Simulation summary

fourth transition state in the aqueous cleavage of the Zn-O bond of Zn(OH)(H2O)2-OZn(OH)(H2O)2 (a cluster model of an oxide of In, Ga, Zn or Sn, such as IGZO or ITO) by two HF, 3 further explicit waters, etchant at 1 mol/L, its parts already together, a path on which the metal first binds the new group; at this point: Zn-O breaks; B3LYP-D4/C-PCM; Zn-O distance (bond to the leaving group) 2.687 Å; magnitude of the imaginary frequency 106 cm-1